Computed values

r2SCAN+rVV10 predicts that rhombohedral CuSbS₃ in #148 has a magnitude of e²qQ/h at the Sb site of 8.97 MHz, a highest zero-field quadrupole resonance frequency of the Sb nuclei of 2.69 MHz, a principal component of the electric field gradient at the sulfur site of -11.5 ×10²¹ V/m², a η of the EFG at S of 0.36, a magnitude of e²qQ/h at the S site of 19.3 MHz and a highest zero-field quadrupole resonance frequency of the S nuclei of 9.88 MHz. HSE06 predicts that orthorhombic Rb₂HgTe₂ in #72 has a calculated E_g of 2.06 eV. r2SCAN+rVV10 gives Ag5Te3 in I4/mcm a plasma energy ħω_p of 2.98 eV, an rms Fermi velocity ⟨v_F²⟩^(1/2) of 7.03 ×10⁵ m/s, a ρ·λ of 42.1 ×10⁻¹⁶ Ω m², a lowest plasma frequency ω_p of 2.49 eV, a maximum plasma frequency of 3.76 eV and a ρλ along the most favorable axis of 30.2 ×10⁻¹⁶ Ω m². r2SCAN gives tetragonal TaNb₁₄Au in #123 a formation energy of -0.06 eV atom⁻¹. HSE06 gives tetragonal RhIrTaO₆ in #102 a calculated direct band gap of 0.90 eV. r2SCAN gives Sr2Pt7AlAs3 in I-4m2 a density of states at the Fermi level with spin-orbit coupling of 0.33 per eV per atom. r2SCAN gives orthorhombic NaSCN in #62 an electron DOS mass m_de of 3.2 m_e, an effective density of states for electrons at T = 300 K of 1.4e+20 per cm³, an E_CB2 − E_CB1 of 0.00 eV, a hole effective mass m_h* of 2.1 m_e, a m_dh* of 4.3 m_e and a N_V (300 K) of 2.2e+20 per cm³. r2SCAN predicts that hexagonal TcRu₃ in #194 has a density of states at the Fermi energy of 0.73 per eV per atom. r2SCAN gives monoclinic CaY₂Zr₃N₆ in #12 a nearest-neighbour Zr–N distance of 2.27 angstrom, a nearest-neighbour Y–N distance of 2.42 angstrom and a nearest-neighbour Ca–N distance of 2.45 angstrom. r2SCAN+rVV10 gives orthorhombic Ba₂ZnSb₂ in #72 a number of electrons in occupied 5p states per Sb atom of 4.8 and an antimony 5p band centre (filled states only, valence band top at zero) of -1.61 eV. r2SCAN predicts that monoclinic Mg₂PdAu₈ in #12 has a magnitude of e²qQ/h at the Pd site of 94.1 MHz and a highest zero-field quadrupole resonance frequency of the Pd nuclei of 27.7 MHz. r2SCAN+rVV10 predicts that NaBaScCl6 in P-31c has an ab-plane hole mass of 14 m_e and a hole effective mass along the c axis of 5.2 m_e.